Calculated properties

At the PBEsol on r2SCAN+rVV10 geometries level, a free film of θ (C2/m) Al2O3 (bare, from bulk and surface energies alone) (remark: the same calculation in r2SCAN+rVV10 missed its lab check) shows a thickness below which it is more stable than the α (corundum, R-3c) phase (at that phase's density) of 3.1 nm.